Relaxed structures from a DFT study of H on As's site in Ga7AlAs8 (F-43m)

They can include metastable forms and reference structures, such as a clean host or a free molecule. Learned potentials proposed many of the starting structures, and made any amorphous part.

A periodic cell (Al4As31Ga28H, charge +1, atomic moments summing to 0.5 μB), relaxed in r2SCAN:
64
Lattice="0 11.3396 0 -11.3396 0 0 0 0 11.3396" pbc="T T T"
Ga -8.521 2.83 -0.001
Ga -2.852 2.876 0.003
Ga -5.713 5.657 0.007
Ga -3.109 8.236 0.262
As -7.103 1.418 1.418
As -1.461 1.447 1.425
As -9.933 4.258 1.408
As -4.275 4.273 1.426
As -7.107 7.103 1.414
As -1.389 7.064 1.436
As -9.98 9.934 1.357
As -4.28 9.961 1.435
Ga -8.538 0.007 2.818
Ga -11.328 2.839 2.834
Ga -5.684 2.838 2.836
Ga -8.512 5.669 2.827
Ga 0 8.535 2.839
Ga -2.825 0.009 2.858
Ga -2.857 5.659 2.866
Ga -5.695 8.496 2.854
As -7.098 4.255 4.248
As -9.928 7.094 4.237
As -7.097 9.933 4.25
As -9.943 1.408 4.258
As -4.263 1.417 4.254
As -1.42 4.246 4.252
As -4.27 7.091 4.267
As -1.425 9.924 4.259
Ga -5.664 0.004 5.685
Ga -8.509 2.831 5.657
Ga -2.844 2.834 5.669
Ga -11.335 5.67 5.656
Al -5.686 5.663 5.672
Ga -8.508 8.506 5.662
Ga -2.829 8.498 5.669
Al -0.001 11.322 5.68
As -7.094 1.418 7.088
As -1.398 1.423 7.085
As -9.918 4.259 7.074
As -4.254 4.257 7.084
As -7.085 7.095 7.082
As -1.401 7.088 7.071
As -9.927 9.901 7.078
As -4.213 9.923 7.129
Ga -2.861 0.099 8.51
Ga -11.334 2.85 8.495
Ga -5.674 2.84 8.489
Ga -8.504 5.675 8.493
Ga -2.806 5.664 8.474
Ga -5.695 8.532 8.501
Ga -0.005 8.507 8.502
Ga -8.523 11.333 8.484
H -0.926 9.409 9.413
As -9.939 1.413 9.901
As -7.102 4.242 9.915
As -1.424 4.253 9.912
As -9.93 7.077 9.903
As -4.284 7.058 9.879
As -7.114 9.925 9.917
As -4.279 1.435 9.966
Ga -0.063 0.065 11.32
Al -11.337 5.657 11.307
Ga -8.528 8.499 11.318
Al -5.717 11.338 11.327

A periodic cell (Al4As31Ga28H, charge +2), relaxed in HSE06:
64
Lattice="0 11.3396 0 -11.3396 0 0 0 0 11.3396" pbc="T T T"
Ga -8.486 2.854 0.011
Ga -5.695 5.645 0.016
Ga -11.072 0.249 0.236
Ga -3.119 8.211 0.28
As -7.082 1.418 1.416
As -1.456 1.426 1.429
As -4.255 4.244 1.417
As -9.924 4.256 1.412
As -7.095 7.082 1.418
As -1.379 7.061 1.448
As -9.901 9.879 1.442
As -4.283 9.948 1.45
Ga -5.677 2.838 2.84
Ga -8.507 5.664 2.837
Ga -8.486 0.017 2.855
Ga -11.322 2.853 2.85
Ga -2.855 5.646 2.86
Ga -5.702 8.481 2.867
Ga -0.016 8.52 2.881
Ga -2.826 11.324 2.873
As -4.255 1.417 4.25
As -9.926 1.416 4.256
As -7.088 4.255 4.252
As -1.408 4.266 4.263
As -9.922 7.085 4.251
As -4.265 7.073 4.263
As -7.105 9.908 4.269
As -1.423 9.925 4.278
Ga -2.846 2.854 5.648
Ga -5.689 0.009 5.652
Ga -8.503 2.839 5.66
Ga -11.333 5.691 5.687
Al -5.68 5.659 5.678
Ga -8.523 8.495 5.688
Ga -2.823 8.471 5.657
Al -11.314 11.32 5.666
As -7.086 1.423 7.082
As -1.366 1.449 7.058
As -9.914 4.26 7.08
As -4.25 4.253 7.088
As -7.086 7.087 7.087
As -1.401 7.119 7.109
As -9.939 9.909 7.098
As -4.276 9.876 7.067
Ga -3.07 0.248 8.238
Ga -5.685 2.854 8.493
Ga -0.004 2.885 8.51
Ga -8.53 5.701 8.5
Ga -2.809 5.666 8.475
Ga -5.717 8.518 8.522
Ga -8.496 11.319 8.468
Ga -0.06 8.59 8.558
H -0.992 9.556 9.458
As -9.892 1.445 9.87
As -7.104 4.269 9.912
As -1.418 4.274 9.922
As -9.963 7.116 9.912
As -4.283 7.054 9.88
As -7.112 9.927 9.927
As -4.27 1.418 9.963
Ga -2.825 2.869 11.322
Al -11.324 5.665 11.323
Ga -8.503 8.475 11.317
Al -5.708 11.318 11.337

A periodic cell (Al4As31Ga28H, charge +1, net moment 1 μB), relaxed in HSE06:
64
Lattice="0 11.3396 0 -11.3396 0 0 0 0 11.3396" pbc="T T T"
Ga -11.236 0.089 0.039
Al -0.032 5.66 0.018
Al -5.683 11.301 0.016
As -7.089 1.412 1.401
As -1.445 1.394 1.393
As -9.926 4.248 1.402
As -4.257 4.245 1.412
As -7.09 7.079 1.413
As -1.444 7.084 1.405
As -9.938 9.888 1.402
As -4.251 9.895 1.401
Ga -8.51 0.006 2.82
Ga -11.333 2.828 2.818
Ga -5.675 2.829 2.825
Ga -8.51 5.664 2.826
Ga -2.846 5.675 2.823
Ga -5.661 8.493 2.821
Ga -0.027 8.477 2.824
Ga -2.86 11.313 2.819
As -9.93 1.41 4.242
As -4.25 1.412 4.24
As -7.087 4.252 4.239
As -1.418 4.26 4.229
As -9.927 7.088 4.243
As -7.081 9.917 4.228
As -1.421 9.919 4.231
As -4.266 7.072 4.255
Ga -8.505 2.837 5.648
Ga -2.841 2.853 5.637
Ga -8.49 8.498 5.642
Ga -2.832 8.501 5.634
Al -0.008 11.326 5.636
Ga -5.673 0.004 5.652
Ga -11.337 5.674 5.662
Al -5.68 5.66 5.669
As -7.081 1.423 7.069
As -1.38 1.443 7.05
As -9.919 4.259 7.072
As -4.249 4.25 7.078
As -7.09 7.089 7.079
As -1.446 7.098 7.097
As -4.257 9.884 7.085
As -9.899 9.956 7.053
Ga -2.961 0.16 8.338
Ga -11.221 8.439 8.394
Ga -8.478 0.002 8.49
Ga -5.671 2.839 8.489
Ga 0.001 2.865 8.497
Ga -8.508 5.675 8.491
Ga -2.86 5.668 8.517
Ga -5.678 8.477 8.525
As -9.902 1.436 9.876
As -7.083 4.26 9.915
As -1.421 4.258 9.911
As -4.251 7.088 9.937
As -7.089 9.919 9.912
As -4.264 1.401 9.953
As -9.943 7.082 9.951
H -1.866 9.445 10.388
Ga -8.493 2.845 11.334
Ga -2.832 2.851 11.326
Ga -5.666 5.671 11.337
Ga -8.488 8.499 11.329
Ga -2.804 8.53 11.301

A periodic cell (Al4As31Ga28H), relaxed in HSE06 with forces of up to 0.27 eV/Å left:
64
Lattice="0 11.3396 0 -11.3396 0 0 0 0 11.3396" pbc="T T T"
Ga -2.869 2.862 0.027
Al -0.044 5.648 0.01
Ga -5.706 5.668 0.007
Ga -2.858 8.445 0.021
Al -5.643 11.33 0
As -10.089 10 1.218
As -1.424 1.389 1.34
As -7.085 1.406 1.396
As -9.918 4.253 1.4
As -4.278 4.28 1.442
As -7.11 7.119 1.413
As -1.44 7.054 1.44
As -4.257 9.896 1.418
Ga -8.569 11.328 2.742
Ga -11.336 2.806 2.788
Ga -5.672 2.819 2.834
Ga -8.508 5.681 2.823
Ga -11.338 8.536 2.757
Ga -5.675 8.515 2.845
Ga -2.832 11.335 2.799
Ga -2.846 5.674 2.869
As -9.916 1.408 4.225
As -4.234 1.405 4.249
As -1.412 4.232 4.237
As -7.074 4.267 4.237
As -9.924 7.129 4.216
As -1.404 9.928 4.223
As -7.076 9.963 4.238
As -4.258 7.109 4.283
Al -0.017 0.023 5.638
Ga -8.48 2.831 5.637
Ga -11.318 5.68 5.623
Ga -8.468 8.516 5.629
Ga -2.824 2.828 5.668
Al -5.667 5.675 5.678
Ga -2.84 8.565 5.677
Ga -5.578 11.323 5.731
As -9.881 4.291 7.044
As -9.883 9.98 7.048
As -7.053 1.417 7.071
As -1.383 1.439 7.08
As -4.238 4.253 7.081
As -7.054 7.13 7.084
As -1.453 7.078 7.076
As -4.054 9.999 7.251
Ga -11.119 8.331 8.285
Ga -11.286 2.87 8.448
Ga -8.467 0.033 8.516
Ga -5.618 2.804 8.504
Ga -8.458 5.681 8.48
Ga -2.844 5.652 8.545
Ga -5.597 8.537 8.499
Ga -2.406 0 8.815
As -9.922 1.438 9.889
As -4.185 1.381 9.936
As -7.075 4.229 9.914
As -1.408 4.225 9.912
As -4.281 7.055 9.944
As -7.061 9.928 9.909
As -9.918 7.071 9.958
H -1.948 9.305 10.45
Ga -0.313 11.333 10.908
Ga -8.506 2.826 11.328
Ga -8.521 8.565 11.337

A periodic cell (Al4As31Ga28H, charge -1, net moment 1 μB), relaxed in HSE06 with forces of up to 0.11 eV/Å left:
64
Lattice="0 11.3396 0 -11.3396 0 0 0 0 11.3396" pbc="T T T"
Ga -8.446 8.453 0.035
Al -5.691 11.333 0.013
As -1.327 1.218 1.209
As -1.447 7.165 1.323
As -7.102 1.423 1.42
As -9.943 4.244 1.403
As -4.195 4.223 1.409
As -7.031 7.042 1.447
As -9.907 9.901 1.366
As -4.276 9.914 1.418
Ga -0.017 2.75 2.752
Ga -5.643 2.829 2.824
Ga -8.517 5.657 2.835
Ga -2.79 5.699 2.8
Ga -0.003 8.506 2.79
Ga -8.527 11.336 2.82
Ga -2.796 11.335 2.765
Ga -5.637 8.49 2.863
As -4.202 1.41 4.224
As -7.075 4.246 4.243
As -1.394 4.251 4.237
As -9.947 7.088 4.247
As -7.094 9.916 4.244
As -1.407 9.922 4.237
As -9.955 1.395 4.252
As -4.205 7.076 4.279
Ga -5.644 0.005 5.636
Ga -8.521 2.839 5.648
Ga -2.792 2.814 5.679
Al -5.653 5.661 5.668
Ga -0.021 5.737 5.738
Ga -8.521 8.505 5.666
Ga -2.788 8.504 5.711
Al -0.017 11.324 5.702
As -7.046 1.446 7.047
As -9.946 4.247 7.089
As -4.204 4.27 7.078
As -7.1 7.072 7.068
As -9.911 9.931 7.107
As -4.262 9.91 7.079
As -1.465 1.332 7.155
As -1.33 7.276 7.271
Ga -8.463 0.035 8.46
Ga -0.012 2.793 8.497
Ga -5.64 2.856 8.488
Ga -8.526 5.677 8.499
Ga -2.796 5.72 8.498
Ga -5.678 8.482 8.49
Ga -2.836 11.18 8.662
Ga -11.311 8.908 8.894
As -9.919 1.38 9.903
As -4.277 1.407 9.931
As -7.096 4.246 9.915
As -1.406 4.25 9.915
As -9.912 7.114 9.94
As -4.268 7.073 9.922
As -7.087 9.914 9.912
H -2.525 9.868 9.97
Ga -11.321 10.924 10.906
Ga -2.849 8.658 11.179
Ga -8.524 2.822 11.325
Ga -2.791 2.773 11.324
Ga -5.639 5.628 11.337
Al -0.007 5.691 11.331

A periodic cell (Al4As31Ga28H, charge -2), relaxed in HSE06:
64
Lattice="0 11.3396 0 -11.3396 0 0 0 0 11.3396" pbc="T T T"
Ga -2.807 2.768 0.009
Al -0.006 5.653 0.025
Ga -8.458 8.433 0.047
Ga -2.497 8.837 0.041
Al -5.683 11.318 0.008
As -1.359 1.203 1.222
As -7.116 1.408 1.397
As -9.925 4.212 1.408
As -4.225 4.231 1.412
As -9.977 9.827 1.36
As -4.253 9.936 1.438
As -7.02 7.041 1.452
As -1.413 7.055 1.456
Ga -0.052 2.731 2.729
Ga -2.832 0.05 2.805
Ga -5.678 2.827 2.813
Ga -8.497 5.631 2.833
Ga -5.629 8.508 2.847
Ga -8.584 11.315 2.758
Ga -2.822 5.651 2.855
Ga -11.304 8.431 2.869
As -9.965 1.39 4.228
As -7.128 9.916 4.195
As -1.415 9.916 4.23
As -4.254 1.44 4.262
As -7.076 4.239 4.268
As -1.396 4.239 4.257
As -9.89 7.041 4.304
As -4.226 7.08 4.292
Ga -5.733 0.016 5.615
Ga -8.544 2.828 5.65
Ga -2.826 2.863 5.683
Al -5.656 5.668 5.693
Ga -8.464 8.494 5.675
Ga -2.801 8.524 5.711
Al -0.019 11.315 5.672
Ga -0.015 5.705 5.76
As -4.326 9.942 7.024
As -7.098 1.446 7.081
As -1.434 1.419 7.075
As -9.949 4.215 7.124
As -4.211 4.308 7.126
As -7.058 7.08 7.124
As -9.86 9.945 7.051
As -1.328 7.263 7.246
Ga -2.947 0.052 8.432
Ga -8.53 0.058 8.526
Ga -5.681 2.883 8.498
Ga -8.499 5.642 8.513
Ga -11.315 2.741 8.571
Ga -2.785 5.763 8.553
Ga -5.625 8.511 8.55
Ga -11.185 8.829 8.785
H -2.133 10.429 9.348
As -4.314 1.44 9.914
As -1.411 4.235 9.928
As -7.106 9.912 9.927
As -10.09 1.196 10.038
As -7.085 4.257 9.952
As -9.891 7.048 9.951
As -4.092 7.249 10.008
Ga -0.363 10.34 10.873
Ga -8.584 2.755 11.273
Ga -5.569 5.717 11.309

A periodic cell (Al4As31Ga28H, charge -3, net moment 1 μB), relaxed in HSE06:
64
Lattice="0 11.3396 0 -11.3396 0 0 0 0 11.3396" pbc="T T T"
Ga -2.808 2.804 -0.001
Ga -8.468 8.454 0.033
Al -5.645 11.299 0.029
Al -11.313 5.655 0.053
As -1.365 1.299 1.295
As -4.141 9.868 1.317
As -7.084 1.396 1.418
As -9.899 4.2 1.431
As -4.225 4.255 1.403
As -7.02 7.059 1.432
As -1.408 7.082 1.405
As -9.93 9.886 1.381
Ga -5.646 2.827 2.816
Ga -0.025 2.763 2.794
Ga -8.486 5.656 2.833
Ga -2.784 5.673 2.825
Ga -11.305 8.442 2.824
Ga -5.591 8.55 2.783
Ga -8.539 11.311 2.809
Ga -2.833 11.332 2.771
As -4.235 1.402 4.245
As -4.235 7.08 4.247
As -7.103 9.896 4.215
As -1.403 9.908 4.228
As -9.958 1.372 4.268
As -7.074 4.232 4.26
As -1.407 4.225 4.269
As -9.899 7.058 4.291
Ga -5.713 11.335 5.621
Ga -8.532 2.821 5.667
Ga -2.809 2.802 5.69
Al -5.654 5.667 5.67
Ga -0.028 5.7 5.73
Ga -8.51 8.524 5.701
Ga -2.807 8.491 5.681
Al -11.333 11.265 5.72
As -4.31 9.92 7.025
As -7.103 1.409 7.085
As -1.425 1.361 7.128
As -9.949 4.231 7.113
As -4.234 4.25 7.087
As -7.082 7.071 7.093
As -1.365 7.2 7.194
As -9.968 9.841 7.169
Ga -5.703 2.868 8.497
Ga -8.535 5.685 8.525
Ga -2.832 5.721 8.501
Ga -5.633 8.467 8.527
Ga -8.544 11.329 8.504
Ga -2.944 11.334 8.499
Ga -11.324 2.77 8.563
Ga -0.188 8.836 8.982
H -2.422 10.259 9.55
As -4.316 1.455 9.922
As -7.1 4.271 9.933
As -1.404 4.261 9.924
As -7.079 9.908 9.923
As -9.979 1.306 10
As -9.933 7.093 9.958
As -4.131 7.179 9.972
Ga -2.317 8.838 11.013
Ga -0.217 10.829 10.994
Ga -8.513 2.786 11.304
Ga -5.595 5.708 11.278

A periodic cell (Al4As31Ga28H, charge -4), relaxed in HSE06 with forces of up to 0.28 eV/Å left:
64
Lattice="0 11.3396 0 -11.3396 0 0 0 0 11.3396" pbc="T T T"
Ga -2.802 2.832 0.015
Al -11.285 5.664 0.043
Ga -8.486 8.463 0.028
Al -5.63 11.285 0.051
As -4.098 9.843 1.285
As -7.084 1.394 1.418
As -1.372 1.393 1.38
As -9.893 4.202 1.439
As -4.237 4.283 1.394
As -7.017 7.075 1.417
As -1.381 7.116 1.372
As -9.922 9.927 1.379
Ga -2.85 -0.001 2.765
Ga -5.644 2.833 2.808
Ga -0.018 2.799 2.839
Ga -8.475 5.668 2.823
Ga -2.77 5.705 2.793
Ga -11.278 8.455 2.814
Ga -5.59 8.587 2.761
Ga -8.521 11.299 2.827
As -4.249 7.088 4.22
As -7.098 9.889 4.239
As -1.397 9.915 4.217
As -9.95 1.367 4.283
As -4.249 1.401 4.251
As -7.076 4.23 4.261
As -1.417 4.238 4.263
As -9.893 7.054 4.288
Ga -5.716 11.329 5.638
Ga -8.523 2.809 5.683
Ga -2.817 2.807 5.682
Al -5.654 5.672 5.664
Ga -0.027 5.67 5.699
Ga -8.529 8.531 5.72
Ga -2.806 8.479 5.653
Al -11.323 11.248 5.734
As -4.3 9.908 7.021
As -7.12 1.379 7.113
As -1.416 1.371 7.119
As -9.947 4.222 7.116
As -4.248 4.24 7.087
As -7.083 7.071 7.094
As -1.378 7.128 7.113
As -10.012 9.794 7.21
Ga -2.938 0.003 8.485
Ga -5.697 2.84 8.504
Ga -8.51 5.658 8.534
Ga -2.853 5.728 8.495
Ga -5.618 8.449 8.538
Ga -8.59 11.302 8.532
Ga -11.315 2.76 8.58
Ga -0.323 8.71 8.946
H -2.451 10.203 9.529
As -4.298 1.448 9.941
As -7.089 4.239 9.94
As -1.399 4.274 9.919
As -9.908 7.081 9.926
As -7.074 9.907 9.926
As -10.016 1.278 10.045
As -4.099 7.207 9.997
Ga -2.121 8.938 10.905
Ga -0.355 10.91 11.118
Ga -5.597 5.726 11.242
Ga -8.527 2.771 11.301

A periodic cell (Al4As31Ga28H, charge +2), relaxed in DD-RSH-CAM:
64
Lattice="0 11.3396 0 -11.3396 0 0 0 0 11.3396" pbc="T T T"
Ga -8.488 2.85 0.008
Ga -5.69 5.648 0.013
Ga -11.096 0.223 0.21
Ga -3.098 8.231 0.26
As -7.079 1.416 1.413
As -1.458 1.419 1.423
As -4.254 4.245 1.416
As -9.927 4.257 1.408
As -7.093 7.082 1.417
As -1.372 7.065 1.44
As -9.906 9.876 1.437
As -4.279 9.954 1.442
Ga -11.325 2.849 2.846
Ga -5.676 2.839 2.839
Ga -8.506 5.662 2.835
Ga -8.489 0.014 2.851
Ga -2.852 5.65 2.855
Ga -5.699 8.484 2.864
Ga -0.015 8.52 2.882
Ga -2.826 11.325 2.873
As -4.256 1.417 4.25
As -9.921 7.084 4.249
As -9.93 1.412 4.257
As -7.084 4.259 4.255
As -1.408 4.268 4.263
As -4.268 7.069 4.263
As -7.106 9.907 4.269
As -1.421 9.929 4.282
Ga -5.685 0.006 5.655
Ga -8.502 2.837 5.659
Ga -2.843 2.849 5.651
Ga -11.332 5.694 5.69
Al -5.678 5.657 5.678
Ga -8.527 8.494 5.692
Ga -2.824 8.47 5.657
Al -11.314 11.319 5.667
As -7.084 1.423 7.082
As -1.36 1.441 7.061
As -9.912 4.26 7.079
As -4.25 4.253 7.085
As -7.082 7.084 7.083
As -1.401 7.126 7.115
As -9.949 9.911 7.103
As -4.27 9.873 7.073
Ga -3.042 0.221 8.263
Ga -5.681 2.85 8.496
Ga -0.003 2.886 8.51
Ga -8.533 5.705 8.499
Ga -2.809 5.666 8.473
Ga -5.717 8.519 8.521
Ga -8.495 11.32 8.467
Ga -0.079 8.609 8.578
H -1.022 9.59 9.486
As -9.897 1.44 9.866
As -7.104 4.27 9.911
As -1.415 4.277 9.924
As -9.973 7.12 9.915
As -4.278 7.06 9.875
As -7.11 9.93 9.929
As -4.266 1.407 9.968
Ga -2.826 2.868 11.322
Al -11.324 5.664 11.323
Ga -8.503 8.474 11.317
Al -5.708 11.318 11.337

A periodic cell (Al4As31Ga28H, charge +1, net moment 1 μB), relaxed in DD-RSH-CAM:
64
Lattice="0 11.3396 0 -11.3396 0 0 0 0 11.3396" pbc="T T T"
Ga -11.262 0.064 0.011
Al -0.033 5.66 0.017
Al -5.683 11.3 0.016
As -7.087 1.408 1.398
As -1.444 1.387 1.386
As -4.257 4.243 1.413
As -9.93 4.251 1.398
As -7.092 7.078 1.414
As -1.44 7.087 1.397
As -9.946 9.889 1.394
As -4.248 9.899 1.393
Ga -8.514 0.004 2.816
Ga -11.335 2.824 2.814
Ga -5.676 2.828 2.826
Ga -8.511 5.663 2.827
Ga -2.847 5.678 2.82
Ga -5.658 8.492 2.818
Ga -0.027 8.478 2.824
Ga -2.859 11.313 2.82
As -9.933 1.406 4.244
As -4.249 1.411 4.241
As -7.084 4.255 4.242
As -1.418 4.261 4.228
As -9.928 7.088 4.244
As -7.081 9.917 4.227
As -1.418 9.922 4.235
As -4.27 7.068 4.259
Ga -8.505 2.836 5.648
Ga -2.839 2.85 5.64
Ga -8.493 8.499 5.645
Ga -2.833 8.5 5.635
Al -0.008 11.327 5.637
Ga -5.67 0.001 5.656
Al -5.681 5.658 5.671
Ga 0 5.678 5.666
As -7.08 1.423 7.069
As -1.377 1.435 7.052
As -9.919 4.26 7.072
As -4.251 4.252 7.076
As -7.088 7.087 7.077
As -1.446 7.105 7.105
As -4.25 9.884 7.092
As -9.908 9.958 7.056
Ga -2.928 0.13 8.368
Ga -11.248 8.468 8.421
Ga -8.479 0.003 8.489
Ga -5.667 2.835 8.492
Ga -11.338 2.864 8.496
Ga -8.513 5.679 8.493
Ga -2.859 5.669 8.517
Ga -5.678 8.479 8.524
As -9.908 1.431 9.876
As -7.083 4.261 9.915
As -1.418 4.26 9.913
As -4.246 7.093 9.936
As -7.087 9.922 9.914
As -4.26 1.391 9.956
As -9.954 7.086 9.954
H -1.839 9.47 10.365
Ga -8.496 2.842 11.333
Ga -2.832 2.85 11.326
Ga -5.664 5.673 11.338
Ga -8.49 8.499 11.329
Ga -2.79 8.544 11.287

A periodic cell (Al4As31Ga28H), relaxed in DD-RSH-CAM:
64
Lattice="0 11.3396 0 -11.3396 0 0 0 0 11.3396" pbc="T T T"
Ga -2.868 2.862 0.026
Al -0.043 5.645 0.011
Ga -5.709 5.668 0.011
Ga -2.859 8.436 0.022
As -10.095 10.004 1.211
As -1.42 1.383 1.334
As -7.079 1.404 1.394
As -9.919 4.258 1.399
As -4.279 4.277 1.442
As -1.433 7.047 1.44
As -7.115 7.12 1.413
As -4.256 9.901 1.413
Ga -8.572 11.33 2.739
Ga -11.333 2.803 2.784
Ga -5.675 2.82 2.837
Ga -8.508 5.681 2.826
Ga -11.334 8.535 2.757
Ga -5.673 8.512 2.842
Ga -2.829 11.337 2.799
Ga -2.849 5.675 2.871
As -9.919 1.405 4.23
As -4.235 1.406 4.246
As -1.412 4.229 4.235
As -7.072 4.272 4.241
As -9.923 7.131 4.217
As -1.4 9.929 4.225
As -7.073 9.965 4.236
As -4.262 7.108 4.289
Al -0.018 0.022 5.64
Ga -8.48 2.832 5.637
Ga -11.32 5.683 5.624
Ga -8.47 8.519 5.631
Ga -2.828 2.828 5.668
Al -5.67 5.675 5.679
Ga -2.838 8.564 5.679
Ga -5.575 11.325 5.734
As -9.88 4.294 7.043
As -9.889 9.984 7.049
As -7.055 1.419 7.071
As -1.383 1.437 7.076
As -4.243 4.258 7.076
As -7.052 7.13 7.08
As -1.453 7.081 7.083
As -4.048 10.002 7.257
Ga -11.143 8.358 8.309
Ga -11.286 2.871 8.447
Ga -8.469 0.034 8.517
Ga -5.614 2.801 8.502
Ga -2.845 5.649 8.543
Ga -8.46 5.685 8.483
Ga -5.596 8.536 8.496
Ga -2.392 11.328 8.818
As -9.922 1.439 9.892
As -4.182 1.371 9.935
As -7.075 4.226 9.914
As -1.405 4.228 9.914
As -4.284 7.05 9.94
As -7.058 9.93 9.91
As -9.929 7.071 9.962
H -1.923 9.306 10.427
Ga -0.316 11.321 10.892
Ga -8.506 2.827 11.332
Ga -8.523 8.564 11.335
Al -5.644 11.329 11.338

A periodic cell (Al4As31Ga28H, charge -1, net moment 1 μB), relaxed in DD-RSH-CAM:
64
Lattice="0 11.3396 0 -11.3396 0 0 0 0 11.3396" pbc="T T T"
Ga -8.443 8.454 0.032
Al -5.693 11.334 0.015
As -1.328 1.212 1.204
As -1.437 7.158 1.327
As -7.096 1.423 1.42
As -9.944 4.248 1.401
As -4.198 4.223 1.409
As -7.034 7.042 1.45
As -9.906 9.901 1.364
As -4.275 9.919 1.414
Ga -0.015 2.746 2.749
Ga -8.527 -0.001 2.818
Ga -5.645 2.832 2.826
Ga -8.515 5.654 2.838
Ga -2.792 5.697 2.8
Ga -11.338 8.508 2.793
Ga -2.798 11.336 2.768
Ga -5.636 8.491 2.861
As -4.207 1.411 4.223
As -7.071 4.25 4.247
As -1.39 4.252 4.237
As -9.941 7.087 4.247
As -7.096 9.915 4.243
As -1.404 9.924 4.24
As -9.956 1.392 4.257
As -4.21 7.071 4.28
Ga -5.644 0.004 5.638
Ga -8.52 2.84 5.646
Ga -2.795 2.815 5.675
Al -5.651 5.658 5.666
Ga -0.018 5.741 5.742
Ga -8.521 8.503 5.669
Ga -2.791 8.504 5.709
Al -0.016 11.324 5.702
As -7.048 1.446 7.046
As -1.461 1.336 7.148
As -9.943 4.245 7.089
As -4.207 4.273 7.076
As -7.094 7.064 7.061
As -9.917 9.931 7.104
As -4.26 9.909 7.082
As -1.33 7.284 7.275
Ga -8.464 0.033 8.459
Ga -0.008 2.792 8.499
Ga -5.64 2.854 8.487
Ga -8.527 5.679 8.497
Ga -2.796 5.721 8.498
Ga -5.683 8.481 8.489
Ga -2.829 11.186 8.656
Ga -11.321 8.911 8.898
As -9.917 1.378 9.907
As -4.279 1.403 9.936
As -7.097 4.246 9.915
As -1.404 4.252 9.914
As -9.917 7.111 9.945
As -4.269 7.076 9.919
As -7.082 9.92 9.914
H -2.531 9.875 9.961
Ga -11.331 10.922 10.905
Ga -2.843 8.647 11.188
Ga -8.523 2.821 11.328
Ga -2.792 2.775 11.324
Ga -5.641 5.63 11.338
Al -0.007 5.687 11.33

A periodic cell (Al4As31Ga28H, charge -2), relaxed in DD-RSH-CAM with forces of up to 0.13 eV/Å left:
64
Lattice="0 11.3396 0 -11.3396 0 0 0 0 11.3396" pbc="T T T"
Al -0.007 5.662 0.044
Ga -8.451 8.439 0.039
Al -5.679 11.318 0.019
As -1.354 1.195 1.208
As -7.104 1.411 1.407
As -9.919 4.214 1.408
As -4.21 4.229 1.403
As -7.013 7.037 1.443
As -1.433 7.072 1.423
As -9.952 9.844 1.369
As -4.232 9.913 1.39
Ga -0.034 2.73 2.737
Ga -2.832 0.012 2.784
Ga -5.657 2.831 2.814
Ga -8.492 5.638 2.833
Ga -2.797 5.649 2.844
Ga -11.318 8.427 2.841
Ga -5.614 8.513 2.827
Ga -8.57 11.322 2.775
As -9.968 1.383 4.246
As -4.232 1.429 4.248
As -7.123 9.909 4.19
As -1.407 9.91 4.227
As -7.068 4.24 4.266
As -1.392 4.217 4.268
As -9.899 7.045 4.296
As -4.221 7.07 4.279
Ga -5.727 0.014 5.597
Ga -8.542 2.834 5.654
Ga -2.806 2.818 5.705
Al -5.65 5.665 5.684
Ga -8.47 8.493 5.672
Ga -2.804 8.513 5.703
Al -0.014 11.296 5.687
Ga -0.021 5.714 5.762
As -4.338 9.928 7.006
As -7.09 1.445 7.07
As -1.433 1.352 7.128
As -9.958 4.218 7.126
As -4.207 4.295 7.108
As -7.064 7.068 7.11
As -9.876 9.925 7.069
As -1.334 7.281 7.264
Ga -8.513 0.04 8.509
Ga -5.688 2.892 8.493
Ga -8.534 5.675 8.515
Ga -2.798 5.756 8.542
Ga -5.627 8.489 8.539
Ga -2.96 11.311 8.487
Ga -11.327 2.745 8.572
Ga -11.274 8.898 8.839
H -2.402 10.234 9.525
As -4.327 1.441 9.914
As -1.402 4.249 9.93
As -7.098 4.28 9.941
As -7.09 9.914 9.924
As -10.031 1.243 10.021
As -9.937 7.091 9.959
As -4.097 7.236 10.002
Ga -0.23 10.601 10.93
Ga -2.452 8.886 11.232
Ga -8.548 2.777 11.289
Ga -2.805 2.768 11.326
Ga -5.564 5.711 11.295

A periodic cell (Al4As31Ga28H, charge -3, net moment 1 μB), relaxed in DD-RSH-CAM:
64
Lattice="0 11.3396 0 -11.3396 0 0 0 0 11.3396" pbc="T T T"
Ga -2.806 2.804 -0.001
Ga -8.47 8.455 0.031
Al -5.645 11.297 0.028
Al -11.314 5.657 0.05
As -1.358 1.296 1.287
As -4.136 9.866 1.305
As -7.079 1.394 1.415
As -9.9 4.204 1.426
As -4.224 4.256 1.403
As -7.019 7.059 1.432
As -1.41 7.086 1.395
As -9.936 9.893 1.372
Ga -5.645 2.828 2.816
Ga -0.025 2.762 2.792
Ga -8.486 5.657 2.833
Ga -2.784 5.676 2.822
Ga -11.305 8.445 2.821
Ga -5.588 8.552 2.78
Ga -8.542 11.312 2.806
Ga -2.831 11.333 2.767
As -4.233 1.402 4.244
As -4.238 7.078 4.249
As -7.103 9.895 4.212
As -1.4 9.911 4.228
As -9.962 1.368 4.272
As -7.071 4.234 4.263
As -1.406 4.226 4.267
As -9.898 7.059 4.291
Ga -5.713 11.335 5.621
Ga -8.532 2.821 5.667
Ga -2.805 2.801 5.691
Al -5.653 5.667 5.67
Ga -0.029 5.702 5.732
Ga -8.511 8.526 5.703
Ga -2.805 8.492 5.681
Al -11.333 11.261 5.722
As -4.304 9.92 7.027
As -7.105 1.408 7.087
As -1.419 1.355 7.128
As -9.95 4.23 7.114
As -4.234 4.255 7.085
As -7.076 7.069 7.091
As -1.359 7.209 7.198
As -9.979 9.834 7.173
Ga -5.702 2.867 8.498
Ga -8.538 5.687 8.524
Ga -2.829 5.726 8.501
Ga -5.63 8.469 8.53
Ga -8.551 11.327 8.506
Ga -2.929 11.323 8.51
Ga -11.323 2.768 8.567
Ga -0.204 8.841 8.986
H -2.434 10.232 9.573
As -4.314 1.449 9.926
As -7.1 4.274 9.934
As -1.401 4.266 9.925
As -7.077 9.911 9.924
As -9.988 1.298 10.01
As -9.943 7.097 9.954
As -4.122 7.189 9.979
Ga -2.314 8.84 11.011
Ga -0.234 10.826 10.988
Ga -8.514 2.784 11.302
Ga -5.591 5.712 11.276
